Compound; Space group; Case; Theory; Remark; Result
monoclinic In2Lu4C3At6; C2/m; -; r2SCAN+D3(BJ); -; "harmonic mean of the directional hole effective masses 0.181 m0; alloy formation enthalpy from the P-3m1 parent compounds Lu2CAt2 and In2CAt2 -15.76 meV atom⁻¹"
monoclinic Pd6B; C2/c; -; r2SCAN meta-GGA; -; D(E) averaged from about 0.4 eV below to about 0.4 eV above EF 0.893 states/eV per atom
BaCF; C2/m; (010) surface, 8.7 Å film; r2SCAN+rVV10; -; ionization energy 4.25 eV
Hf6NbC4N3; Cm; neutral N vacancy (site 2 of 3), 42-atom cell, from the pure elements; DFT (PBEsol); doubtful; formation enthalpy 2.52 eV
tetragonal Fe4TaHf3; P4/mmm; neutral hafnium monovacancy (VHf) (site 2 of 2), 32-atom supercell; r2SCAN meta-GGA; -; "average outward breathing displacement of the defect's nearest neighbours 0.005 angstrom; displacement d_max of the most displaced host atom 0.137 angstrom"
trigonal AlTa2Zr2C3; P3m1; substitutional boron on the carbon site (BC) (site 4 of 6), site fraction 1/24; r2SCAN meta-GGA; -; substitutional energy 0.65 eV
orthorhombic FeCdCs4F8; Cmmm; -; PBE0; -; maximum local spin moment 3.729 μ_B
tetragonal IrCa4(001) surface; I4_1/amd; slab thickness = 6.1 Å; r2SCAN meta-GGA; -; specific surface energy 0.52 J/m2